DD-PBE0 on HSE06 geometries run on monoclinic HfO2 [P21/c], Lu–Sn complex (LuHf–SnHf), charge 0, spin 1/2, about C1 symmetry, nucleus: Lu with 7 O at 2.13 to 2.39 Å, part of the defect, 4.5 Å from the atom with the most spin (remark: the isotropic part lacks core polarization) finished: ¹⁷⁵Lu isotropic hyperfine parameter a = 47.6 MHz, anisotropic ¹⁷⁵Lu hyperfine constant b (A∥ = a + 2b) = 14.1 MHz